Calculated properties

Calculations on a pair of substitutional Ta and S atoms on the Cu sublattice of copper [Fm-3m] (supercell of 108 sites, relaxed pair distance 5.06 Å, unrelaxed 5.05 Å, 1 shared host neighbour) with r2SCAN meta-GGA (remark: this method missed its lab check on indium's pairs in Cu and Ag; the interaction reaches far, so further shells and periodic images may matter) yield an E_bind (> 0 attractive, < 0 repulsive) of 0.136 eV.
With PBEsol on rescaled r2SCAN geometries, we obtain for the Mg_Al + O_i defect complex in aluminum [Fm-3m] (108-site cell, d_pair = 4.39 Å, 1 host neighbor in common, CN(O–Al) = 4) (remark: not checked against measurements; may not be converged with the k-mesh) an E_bind (> 0 attractive, < 0 repulsive) of 0.029 eV.
With r2SCAN meta-GGA, we obtain for a pair of substitutional Al and Ti atoms on the Ru sublattice of ruthenium metal [P6_3/mmc] (96-site supercell, pair separation 2.79 Å, lattice-site separation 2.71 Å, 4 common host neighbors) (remark: this method missed its lab check on indium's pairs in Cu and Ag) an E_bind (> 0 attractive, < 0 repulsive) of -0.136 eV.
With PBEsol on rescaled r2SCAN geometries, we obtain for the H-O pair (interstitial H and O off-centre on a vacant Ni site) in NiSi [Pnma] (MnP type structure, 96-site supercell, 2.32 Å apart, sharing no host neighbours, H beside 2 Ni and 1 Si, O beside 3 Si) (remark: not checked against measurements; may include binding to the vacancy beside O) an E_bind (> 0 attractive, < 0 repulsive) of 0.297 eV.
With r2SCAN meta-GGA, we obtain for the complex of substitutional Cl_Mo with off-centre F_Mo in molybdenum [Im-3m] (2.41 Å pair in a 108-site cell, parent sites 2.73 Å apart, no host atom common to both first shells, F–Mo coordination number 4) (remark: this method missed its lab check on indium's pairs in Cu and Ag; may include binding to the vacancy beside F; the interaction reaches far, so further shells and periodic images may matter) an E_bind (> 0 attractive, < 0 repulsive) of 1.824 eV.
With RPBE on rescaled r2SCAN geometries, we obtain for the N-N pair (interstitial N) in Co [Fm-3m] (108-site supercell, 4.31 Å apart, sharing no host neighbours, each N beside 6 Co) (remark: not checked against measurements) an E_bind (> 0 attractive, < 0 repulsive) of -0.044 eV.
Calculations on lone strontium atom on a free-standing one-layer 1T-TiS2 membrane with one missing S atom in the top face with HSE06+rVV10 on r2SCAN+rVV10 geometries (remark: the same calculation in r2SCAN+rVV10 missed its lab check) yield a depth of the deepest binding site below the free-atom energy (positive if bound) of 4.40 eV, a ΔETS for atom permeation, referenced to the gas-phase atom of -1.37 eV, an energy of the most strongly bound site measured from the adatom state on the pristine sheet of 0.02 eV and an energy relative to an adatom on the pristine sheet at the transition state for passing through of 3.05 eV.
Calculations on single Mo adatom on a free-standing pristine 1T-PtSe2 monolayer with rev-vdW-DF2 on r2SCAN+rVV10 geometries (remark: the same calculation in r2SCAN+rVV10 missed its lab check; may not be converged; at its deepest site the atom has taken the place of one Pt, which it pushed off) yield a depth of the deepest binding site below the free-atom energy (positive if bound) of 4.54 eV.
With HSE06-D3(BJ) on r2SCAN+rVV10 geometries, we obtain for one O atom on free-standing single-layer 1H-WSe2 with an opposite-face Se divacancy of minimal separation (remark: barely checked against measurements) an E(host) + E(free atom) − E(host + atom) at the lowest-energy site of 6.84 eV, an energy relative to ½ O2, at its deepest site of -4.16 eV and a deepest-site energy with respect to the adsorbed atom on the undefected layer of -4.67 eV.
With PBEsol on rescaled r2SCAN geometries, we obtain for the Mn_Al–O_Ni pair with O off-center in nickel monoaluminide [Pm-3m] (CsCl-type structure, 108-site supercell) (remark: not checked against measurements; may include binding to the vacancy beside O) a binding energy of the lowest-energy configuration found (positive = attractive) of 0.085 eV.
With rev-vdW-DF2 on r2SCAN+rVV10 geometries, we obtain for one In atom on free-standing pristine monolayer 1H-WSe2, at 2% biaxial tension (remark: the same calculation in r2SCAN+rVV10 missed its lab check) a depth of the deepest binding site below the free-atom energy (positive if bound) of 0.95 eV and a ΔETS for atom permeation, referenced to the gas-phase atom of 3.65 eV.
Calculations on lone scandium atom on a free-standing one-layer 1T-TiS2 membrane with one missing S atom in the top face with r2SCAN+rVV10 (remark: this method missed its lab check; a lower state that displaces an atom of the sheet isn't counted) yield a depth of the deepest binding site below the free-atom energy (positive if bound) of 5.77 eV, an energy at the most stable site relative to bulk Sc of -1.58 eV and an energy of the most strongly bound site measured from the adatom state on the pristine sheet of 0.40 eV.